Computed values

Formula  Symmetry  System  Method  Minimum O-Nb distance [Å]  d(O–V_N) with the vacancy at the nearest ideal N site [Å]
Nb4N3  I4/mmm, #139  O interstitial, energetically preferred kick-out site, O on the N site with the N atom pushed off-lattice, O coordinated by 6 Nb  r2SCAN meta-GGA  2.25  0.06